Calculated properties

Formula  Symmetry  System  Functional  Remark  Result
ReSTe  P-1  -  LDA  -  hole eff. mass (directional harmonic avg.) 0.603 mₑ
B<sub>3</sub>P<sub>2</sub>N  Cmcm, orthorhombic  -  MGGAC  -  hole eff. mass (directional harmonic avg.) 0.337 mₑ
CsRb<sub>2</sub>Ag<sub>3</sub>AsP  R3m, rhombohedral  -  TM  -  hole eff. mass (directional harmonic avg.) 0.555 mₑ; CsRb<sub>2</sub>Ag<sub>3</sub>As<sub>2</sub>–CsRb<sub>2</sub>Ag<sub>3</sub>P<sub>2</sub> mixing energy (R-3m endmembers as reference) 0.938 meV/atom
Hf<sub>3</sub>ZrSn<sub>2</sub>S<sub>4</sub>Se<sub>8</sub>  Cm, monoclinic  -  r²SCAN+D3(BJ)  -  hole eff. mass (directional harmonic avg.) 0.295 mₑ; Hf<sub>2</sub>SnS<sub>2</sub>Se<sub>4</sub>–Zr<sub>2</sub>SnS<sub>2</sub>Se<sub>4</sub> mixing energy (P3m1 endmembers as reference) 0.989 meV/atom
BiSbSe<sub>3</sub>  Pmn2<sub>1</sub>, orthorhombic  sheet, 1 layer  HSE06+D3(BJ)  doubtful  hole eff. mass (directional harmonic avg.) 0.531 mₑ
ZrSnS<sub>4</sub>  Pmn2<sub>1</sub>, orthorhombic  -  r²SCAN+rVV10  -  hole eff. mass (directional harmonic avg.) 0.723 mₑ
Ba<sub>3</sub>PbCa<sub>4</sub>Te<sub>8</sub>  I4/mmm, tetragonal  -  WC  -  hole eff. mass (directional harmonic avg.) 0.384 mₑ
CrSeI  P2<sub>1</sub>/m, monoclinic  sheet, 2 layers  r²SCAN+rVV10  -  hole eff. mass (directional harmonic avg.) 1.698 mₑ; maximum spin magnetic moment on a single atom 3.093 μ_B
Cd4ZnSe2S2Te  C2  -  r2SCAN  doubtful  hole eff. mass (directional harmonic avg.) 0.309 mₑ
Cd<sub>2</sub>Mg<sub>5</sub>ZnTe<sub>8</sub>  Amm2, orthorhombic  -  mTASK  -  hole eff. mass (directional harmonic avg.) 0.448 mₑ
ZrTeS<sub>4</sub>  P2/m, monoclinic  -  r²SCAN+D3(BJ)  -  hole eff. mass (directional harmonic avg.) 0.215 mₑ
PbCd<sub>3</sub>Se<sub>2</sub>Te<sub>2</sub>  Amm2, orthorhombic  -  PBEsol  -  hole eff. mass (directional harmonic avg.) 0.589 mₑ; arithmetic mean of the Voigt and Reuss shear moduli 13.02 GPa; isotropic Young's modulus in the Voigt–Reuss–Hill (VRH) scheme 35.19 GPa; VRH Poisson's ratio 0.351; polycrystalline longitudinal elastic wave velocity v<sub>l</sub> 3.004 km s⁻¹